Computed values

PBEsol gives Cl diffusion along the Σ9 (221)[1-10] symmetric tilt grain boundary in bcc Mo (remark: the same calculation in r2SCAN missed its lab check) an energy of the substitutional Cl above the most stable state of Cl there of 0.16 eV, an energy of the pair of substitutional Cl and a vacancy on Mo sites above the most stable state of Cl there of 0.15 eV and an energy of the Cl interstitial or interstitialcy above the most stable state of Cl there of 0.00 eV.